| Compound | Case | Method | Remark | ⁵³Cr quadrupolar coupling constant C_Q [MHz] |
|---|---|---|---|---|
| cubic indium sesquioxide | chromium-on-indium substitution (Cr_In), charge +2, spin 1/2, on the In site with 6 O at a mean 2.19 Å, about C2 symmetry, nucleus: Cr with 6 O at 1.73 to 2.24 Å, part of the defect and with the most spin | PBEsol on HSE06 geometries | not checked against measurements | -10.0 |
| m-zirconium oxide | chromium-on-zirconium substitution (Cr_Zr), charge -2, spin 2, about C1 symmetry, nucleus: Cr with 4 O at 1.98 to 2.12 Å, part of the defect and with the most spin | PBEsol on HSE06 geometries | not checked against measurements | -7.14 |